Crystal & System & Theory & Remark & Result \\
\hline
wz-ZnO with a cation-site Be concentration of 4.17% & stress-free, one quasi-random Zn46Be2O48 cell, single domain & HSE06 hybrid DFT & not checked against measurements & elastic constant C11 217 GPa; elastic constant C12 121 GPa; elastic constant C13 105 GPa; elastic constant C33 226 GPa; elastic constant C44 45 GPa \\
Sr-substituted polar orthorhombic HfO2 with Sr on 3.12% of cation sites and 1.56% of the O sites vacant to compensate it & (001) film at +3% biaxial strain, one quasi-random Hf31SrO63 cell, single domain, axis 1 the long one and 3 along the polarization as counted from fluorite & r2SCAN+rVV10 & not checked against measurements & elastic constant C11 100 GPa; elastic constant C22 327 GPa; elastic constant C33 320 GPa; elastic constant C23 84 GPa; elastic constant C13 14 GPa; elastic constant C12 2 GPa \\
Hf-doped wurtzite Al0.75Sc0.25N with Hf on 6.25% of cation sites and charge-compensating vacancies on 2.08% of cation sites & (0001) film at +1% biaxial strain, one quasi-random Al32Sc12Hf3N48 cell, single domain & DFT-LDA & not checked against measurements & elastic constant C11 296 GPa; elastic constant C12 155 GPa; elastic constant C13 135 GPa; elastic constant C33 173 GPa; elastic constant C44 113 GPa \\
wz-BeO with a cation-site Mg concentration of 8.33% & stress-free, one quasi-random Be44Mg4O48 cell, single domain & DFT (PBEsol) & not checked against measurements & elastic constant C11 387 GPa; elastic constant C12 128 GPa; elastic constant C13 104 GPa; elastic constant C33 395 GPa; elastic constant C44 123 GPa \\
polar orthorhombic (Pca2_1) ZrO2, Y on 6.25% of cation sites, Gd on 6.25% of cation sites, compensating O vacancies on 3.12% of O sites & stress-free, one quasi-random Zr28Y2Gd2O62 cell, single domain, axis 1 the long one and 3 along the polarization as counted from fluorite & r2SCAN+rVV10 & not checked against measurements; a more distorted form of the stress-free polar phase is lower & elastic constant C11 334 GPa; elastic constant C22 363 GPa; elastic constant C33 376 GPa; elastic constant C23 134 GPa; elastic constant C13 119 GPa; elastic constant C12 143 GPa \\
polar orthorhombic HfO2 (space group Pca2_1) with 6.25% of the cations replaced by Sc and 3.12% of the anions replaced by F & stress-free, one quasi-random Hf30Sc2O62F2 cell, single domain, axis 1 the long one and 3 along the polarization as counted from fluorite & r2SCAN+rVV10 & not checked against measurements & elastic constant C11 403 GPa; elastic constant C22 408 GPa; elastic constant C33 403 GPa; elastic constant C23 133 GPa; elastic constant C13 116 GPa; elastic constant C12 154 GPa \\
polar orthorhombic (Pca21) HfO2 with Al on 6.25% of the cation sites and Nb on 6.25% of the cation sites & stress-free, one quasi-random Hf28Al2Nb2O64 cell, single domain, axis 1 the long one and 3 along the polarization as counted from fluorite & HSE06 hybrid DFT & not checked against measurements & elastic constant C11 282 GPa; elastic constant C22 402 GPa; elastic constant C33 401 GPa; elastic constant C23 128 GPa; elastic constant C13 71 GPa; elastic constant C12 107 GPa \\
Ca-Hf co-doped wurtzite AlN with 8.33% Ca and 8.33% Hf on the cation sites & (0001) film at +2% biaxial strain, one quasi-random Al40Ca4Hf4N48 cell, single domain & r2SCAN meta-GGA & not checked against measurements & elastic constant C11 304 GPa; elastic constant C12 116 GPa; elastic constant C13 111 GPa; elastic constant C33 244 GPa; elastic constant C44 111 GPa \\
wz-ZnO with a cation-site Ca concentration of 25% & stress-free, one quasi-random Zn36Ca12O48 cell, single domain & r2SCAN+rVV10 & not checked against measurements & elastic constant C11 172 GPa; elastic constant C12 117 GPa; elastic constant C13 102 GPa; elastic constant C33 136 GPa; elastic constant C44 34 GPa \\
Zr-doped wurtzite AlN with Zr on 6.25% of cation sites and charge-compensating vacancies on 2.08% of cation sites & stress-free, one quasi-random Al44Zr3N48 cell, single domain & HSE06 hybrid DFT & not checked against measurements & elastic constant C11 369 GPa; elastic constant C12 144 GPa; elastic constant C13 113 GPa; elastic constant C33 314 GPa; elastic constant C44 115 GPa \\
wurtzite AlN with Sc on 16.7% of the cation sites & (0001) film at +2% biaxial strain, one quasi-random Al40Sc8N48 cell, single domain & r2SCAN+rVV10 & not checked against measurements & elastic constant C11 327 GPa; elastic constant C12 127 GPa; elastic constant C13 121 GPa; elastic constant C33 232 GPa; elastic constant C44 122 GPa \\
polar orthorhombic (Pca2_1) ZrO2, Al on 6.25% of cation sites, Ge on 3.12% of cation sites, compensating O vacancies on 1.56% of O sites & stress-free, one quasi-random Zr29Al2GeO63 cell, single domain, axis 1 the long one and 3 along the polarization as counted from fluorite & DFT-LDA & not checked against measurements; the polar phase is strongly distorted & elastic constant C11 331 GPa; elastic constant C22 392 GPa; elastic constant C33 403 GPa; elastic constant C23 142 GPa; elastic constant C13 117 GPa; elastic constant C12 139 GPa \\